DFT results

C₁₄H₁₄N₄Se₄ (P1̄, #2); LDA (remark: doubtful: it includes the strain energy of another functional's geometry); formation enthalpy: 0.06 eV per atom
CoRh (Pnma, #62); MACE-MPA-0 (machine-learned potential); formation enthalpy: 0.05 eV per atom
C₁₄H₁₀B₂Cl₄O₄ (P1̄, #2); HSE06+D3(BJ); formation enthalpy: -0.48 eV per atom
YRhC (P4₂/mmc, #131); PBEsol; formation enthalpy: -0.45 eV per atom
TiRu₂Al₅ (Cm, #8); TM (remark: doubtful: it includes the strain energy of another functional's geometry); formation enthalpy: -0.31 eV per atom
PdNi₃Au₃In₅ (P3m1, #156); r²SCAN; formation enthalpy: -0.12 eV per atom
MgZn4SSe4 (R3m); vdW-DF2 (remark: doubtful: it includes the strain energy of another functional's geometry); formation enthalpy: -0.87 eV per atom
Zn₄SnTe₄Se (Cm, #8); HSE06; formation enthalpy: -0.51 eV per atom
MgSn₄Te₅ (I4/m, #87); HSE06; formation enthalpy: -0.40 eV per atom
Sn3Ge3Se2Te4 (Cm); r²SCAN+rVV10; formation enthalpy: -0.20 eV per atom
Ba₂AuO₂Br (R3̄m, #166); SevenNet-0 (machine-learned potential); formation enthalpy: -2.07 eV per atom
PtAuPb₂ (P3̄m1, #164); PBEsol; formation enthalpy: -0.14 eV per atom
WCu₇ (Fm3̄m, #225); MACE-MPA-0 (machine-learned potential); formation enthalpy: 0.29 eV per atom
NbFe2Al (P4/mmm); PET-OMat-S (machine-learned potential); formation enthalpy: -0.26 eV per atom
Au₃AlSbAs (P2₁/m, #11); PBEsol; formation enthalpy: -0.10 eV per atom
CoOBr (Pmmn, #59); r²SCAN (remark: doubtful: it includes the strain energy of another functional's geometry); formation enthalpy: -0.91 eV per atom
Hf₅CoZn₄ (P4/mmm, #123); PET-OMat-S (machine-learned potential); formation enthalpy: -0.23 eV per atom
Ca5In4Sn (P4/mmm); r²SCAN+SOC (remark: doubtful: it includes the strain energy of another functional's geometry); formation enthalpy: -0.59 eV per atom
CaZrP₂O₈ (C2/m, #12); rSCAN (remark: doubtful: it includes the strain energy of another functional's geometry); formation enthalpy: -3.09 eV per atom
WTi₂Mo₂C₅ (R3m, #160); r²SCAN; formation enthalpy: -0.38 eV per atom
Mo₇Ni (P2/m, #10); BEEF-vdW (remark: doubtful: it includes the strain energy of another functional's geometry); formation enthalpy: 0.09 eV per atom
Ga₂Al₃BN₆ (R3, #146); PET-OMat-S (machine-learned potential); formation enthalpy: -0.99 eV per atom
C₁₄H₁₄N₄O₆ (P1̄, #2); r²SCAN+D3(BJ); formation enthalpy: -0.42 eV per atom
Sc₆MnZnN₂ (R32, #155); PBEsol; formation enthalpy: -0.88 eV per atom